[HSE] Ge-doped t-ZrO₂ (P42/nmc, 12.5% cation substitution, dopants clustered on adjacent sites), relaxed lattice, Zr₂₈Ge₄O₆₄ simulation cell (remark: not checked against measurements): smallest of the three pseudocubic lattice parameters = 5.037 Å, length of the middle pseudocubic axis = 5.046 Å, largest pseudocubic lattice parameter = 5.225 Å
[r2SCAN+rVV10] layered hexagonal phase of Al₀.₇₅Sc₀.₂₅N with a gallium cation fraction of 8.33%, constrained to stay flat, zero pressure, one Al₃₂Sc₁₂Ga₄N₄₈ SQS: lattice constant a = 3.397 Å, c-axis length = 4.280 Å
[ωB97M-V//ωB97X-D3(BJ)] the gas-phase dissociation Sr(OH)⁺ → Sr⁺ + OH (remark: not checked against measurements): energy change on dissociation at 0 K = 4.70 eV
[r2SCAN ΔSCF on r2SCAN+rVV10 geometries] bare C54-phase TiSi₂(001), Cl atom (bonded to Ti of the surface; one of 2 alike) of reacted Cl2 (split into 2 × Cl (on Ti)), areal coverage of 0.64 per square nanometer (remark: its lab check passed, but had no case like this; the thin slab distorts; the surface is metastable, as it has a lower form; other products may be lower): Cl 2p3/2 XPS peak position on a Fermi-referenced binding-energy scale calibrated with one measured line = 198.06 eV